barium calcium bismuth oxide (Ba2CaBiO6) (R-3, rhombohedral); HSE06 hybrid DFT; highest O on-site moment magnitude within atom-centered spheres: 0.17 μB
lanthanum copper phosphide (LaCu2P2) (P-3m1, trigonal); r2SCAN meta-GGA; ħω_p: 4.13 eV; rms electron group velocity at E_F: 4.52 ×10⁵ m/s; figure of merit ρ_0λ: 13.9 ×10⁻¹⁶ Ω m²; minimum unscreened plasma frequency: 3.99 eV; highest plasma frequency ω_p in any direction: 4.20 eV; product of resistivity and electron mean free path along the most favourable axis: 13.8 ×10⁻¹⁶ Ω m²
intermetallic Y3Ru2Zn3 (Cmcm, orthorhombic); r2SCAN meta-GGA; ħω_p: 3.13 eV; rms electron group velocity at E_F: 3.65 ×10⁵ m/s; figure of merit ρ_0λ: 19.1 ×10⁻¹⁶ Ω m²; minimum unscreened plasma frequency: 2.61 eV; highest plasma frequency ω_p in any direction: 3.59 eV; product of resistivity and electron mean free path along the most favourable axis: 14.0 ×10⁻¹⁶ Ω m²
Cm4Se7S (P1, triclinic); r2SCAN meta-GGA; EFG V_zz (S): -2.92 ×10²¹ V/m²; quadrupole asymmetry parameter for sulfur: 0.55; magnitude of C_Q(S): 4.90 MHz; highest NQR transition frequency for S: 2.57 MHz
silver copper selenide (Ag6CuSe4) (I-42m, tetragonal); r2SCAN meta-GGA; interband contribution to ε_2 at 0.5 eV: 11; interband contribution to ε_2 at 0.75 eV: 8.1; interband contribution to ε_2 at 1 eV: 4.5; interband contribution to ε_2 at 1.25 eV: 3.9; interband contribution to ε_2 at 1.5 eV: 3.9; interband contribution to ε_2 at 2 eV: 4.6
francium lithium magnesium telluride (FrLiMgTe2) (I-4m2, tetragonal); r2SCAN+rVV10; average QTAIM charge of Fr: 0.78 e; average QTAIM charge of Li: 0.87 e; average QTAIM charge of Mg: 1.60 e; average QTAIM charge of Te: -1.63 e
strontium iron ruthenium oxide (Sr18Fe6Ru3O34) (C2/m, monoclinic); r2SCAN+U; magnetization M: 0.00 Bohr magnetons per atom
C2H10Cl4CuN2 (P21/c); r2SCAN+rVV10; 2p-projected electron count per C site in the occupied bands: 2.9; carbon 2p band centre (filled states only, valence band top at zero): -6.12 eV; 3p-projected electron count per Cl site in the occupied bands: 5.6; chlorine 3p band centre (filled states only, valence band top at zero): -2.23 eV
barium aluminum titanium telluride (Ba2AlTiTe5) (Cmc2_1, orthorhombic); r2SCAN+rVV10; average spin moment per Ti atom including induced moments: 1 μB
intermetallic Mg3Rh2Au (P4/mmm, tetragonal); r2SCAN meta-GGA; Re(ε) at 633 nm: -12; imaginary dielectric function ε_2(633 nm): 17
Sc6RuGe2 (P-62m); r2SCAN meta-GGA; Re(ε) at 633 nm: 7.8; imaginary dielectric function ε_2(633 nm): 12
Fe3Ge (Fm-3m); r2SCAN meta-GGA; formation energy from the elements: -0.01 eV/atom
PaSeCl2 (P2_1/m, monoclinic); r2SCAN+rVV10; electron effective mass along b: 6.3 mₑ
intermetallic Mg3Pd (Pnma, orthorhombic); r2SCAN meta-GGA; width of the hyperbolic region: 0.00 eV; average imaginary part of the interband relative permittivity (800–2500 nm): 46
RbC4O3SF9 (P2_1/c, monoclinic); r2SCAN+rVV10; EFG V_zz (Rb): 5.21 ×10²¹ V/m²; quadrupole asymmetry parameter for rubidium: 0.29; magnitude of C_Q(Rb): 16.8 MHz; highest NQR transition frequency for Rb: 8.51 MHz; EFG V_zz (S): 2.11 ×10²¹ V/m²; quadrupole asymmetry parameter for sulfur: 0.07
strontium nickel silicide (SrNi3Si2) (P6_3/mmc, hexagonal); r2SCAN meta-GGA; DOS(E_F): 0.46 per eV per atom
intermetallic MoPd5Cu4 (P4/mmm, tetragonal); r2SCAN meta-GGA; absorption cross section per unit volume of a small sphere in water from 400 to 700 nm: 15 μm²/μm³; absorption cross section per unit volume of a small sphere in water from 700 to 1350 nm: 4.0 μm²/μm³
intermetallic CaYAu3 (Cmcm, orthorhombic); r2SCAN meta-GGA; resistivity–mean free path product along the worst axis: 20.1 ×10⁻¹⁶ Ω m²
Ag2SiF7 (C2/c, monoclinic); r2SCAN+rVV10; elastic stiffness constant C44: 13.2 GPa; elastic stiffness constant C55: 27.3 GPa; elastic stiffness constant C66: 10.0 GPa; elastic stiffness constant C15: 12.9 GPa; elastic stiffness constant C25: -1.4 GPa; elastic stiffness constant C35: -17.8 GPa
β-ZrNBr; r2SCAN+rVV10; EFG V_zz (Zr): 3.32 ×10²¹ V/m²; quadrupole asymmetry parameter for zirconium: 0.00; magnitude of C_Q(Zr): 14.1 MHz; highest NQR transition frequency for Zr: 4.24 MHz; EFG V_zz (N): -0.84 ×10²¹ V/m²; quadrupole asymmetry parameter for nitrogen: 0.00
Ti4Co3Zn (Pmmm); r2SCAN meta-GGA; color coordinate L*: 75; redness (a*): 0.00; color parameter b*: -4; CIELAB chroma: 4
magnesium manganese sulfide (MgMnS2) (R3m, rhombohedral); r2SCAN meta-GGA; average QTAIM charge of Mg: 1.68 e; average QTAIM charge of Mn: 1.23 e; average QTAIM charge of S: -1.45 e
intermetallic La3Au2Sn4 (C2/m, monoclinic); r2SCAN meta-GGA; interband contribution to ε_2 at 0.5 eV: 30; interband contribution to ε_2 at 0.75 eV: 32; interband contribution to ε_2 at 1 eV: 33; interband contribution to ε_2 at 1.25 eV: 25; interband contribution to ε_2 at 1.5 eV: 20; interband contribution to ε_2 at 2 eV: 16
intermetallic La2AuZn4Ga3 (P-4m2, tetragonal); r2SCAN meta-GGA; elastic stiffness constant C11: 146 GPa; elastic stiffness constant C12: 33.4 GPa; elastic stiffness constant C13: 67.3 GPa; elastic stiffness constant C33: 126 GPa; elastic stiffness constant C44: 48.2 GPa; elastic stiffness constant C66: 38.9 GPa